We ran PBEsol ΔSCF on r²SCAN+rVV10 geometries on a C atom (bonded to H, O and C) of intact adsorbed MeCHO on dried amorphous SiO2 surface with strained, exposed Si and a free OH density of 1.4 nm⁻² (coverage 0.69 per nm²) (remark: its lab check passed, but had no case like this; one small patch, and a learned potential made the glass; the surface is metastable, as it has a lower form; at best metastable, as a reacted form is lower; less sure, as electrons probably drifted into a level that the hole pulls down) and found that its core-level C 1s binding energy (from the vacuum level of the adsorbate-free surface, calibrated to one measured line) is 294.33 eV.
We ran HSE06 ΔSCF on r²SCAN+rVV10 geometries on a C atom (in C4H12NSi; bonded to 2 H, N and C; one of 2 alike) of the adsorbed product of the step O-H* + SiH2(NEt2)2 → O-SiH2(NEt2)* + HNEt2 on hydroxylated α-Al2O3(0001), with 15.3 bridging OH per nm² (coverage 0.73 per nm²) (remark: its lab check passed, but had no case like this; the product may have lower forms) and found that its core-level C 1s binding energy (from the vacuum level of the adsorbate-free surface, calibrated to one measured line) is 290.17 eV.
We ran PBEsol ΔSCF on r²SCAN+rVV10 geometries on a C atom (bonded to 2 O and C, and to O of the surface) of intact adsorbed CF3COOH on amorphous HfO2 with 6.7 OH per nm² (coverage 0.84 per nm²) (remark: its lab check passed, but had no case like this; one small patch, and a learned potential made the glass; at best metastable, as a reacted form is lower; a bond of the surface opens) and found that its core-level C 1s binding energy (from the vacuum level of the adsorbate-free surface, calibrated to one measured line) is 293.87 eV.
We ran RPBE ΔSCF on r²SCAN+rVV10 geometries on a C atom (bonded to H, 2 C and Co; one of 9 alike) of intact adsorbed CoCp2 on Ru(0001)-(2×2) with 0.25 ML of O in hcp sites (coverage 0.99 per nm²) (remark: its lab check passed, but had no case like this; the hole is probably overscreened in this small cell) and found that its core-level C 1s binding energy (from the Fermi level, calibrated to one measured line) is 285.29 eV.
We ran RPBE ΔSCF on r²SCAN+rVV10 geometries on a C atom (in C6H18HfN3; bonded to 3 H and N; C-N 1.45 Å) of the adsorbed product of the step Hf(NMe2)4 → Hf(NMe2)3* + NMe2* on clean Mo(110) surface (coverage 0.89 per nm²) (remark: its lab check passed, but had no case like this; the product may have lower forms; the hole is probably overscreened in this small cell; a charge-transfer final state, so the main line may lie higher) and found that its core-level C 1s binding energy (from the Fermi level, calibrated to one measured line) is 285.86 eV.
When a C atom (bonded to 3 H and C) of intact adsorbed EtSH on am-InGaZnO4 with a surface OH concentration of 6.9 per nm² (coverage 0.86 per nm²) is calculated with r²SCAN ΔSCF on r²SCAN+rVV10 geometries (remark: its lab check passed, but had no case like this; one small patch, and a learned potential made the glass; the surface is metastable, as it has a lower form), the core-level C 1s binding energy (from the vacuum level of the adsorbate-free surface, calibrated to one measured line) is 290.45 eV.